Computed values

vdW-DF-cx predicts that Ir2PdIn2Ga (I4mm) (remark: doubtful: it includes the strain energy of another functional's geometry) has a mixing enthalpy with respect to P4/mmm Ir2PdGa3 and P4/mmm Ir2PdIn3 of 31.81 meV per atom.